crystal  space group  functional  phonon-limited basal-plane resistivity at 300 K [μΩ·cm]  ρ_c (phonon-limited, 300 K) [μΩ·cm]  electron-phonon coupling parameter  electronic mean free path at T = 300 K [nm]
BaLaAu2Zn2  P-3m1  DFT (r2SCAN)  21.56  67.84  0.407  6.497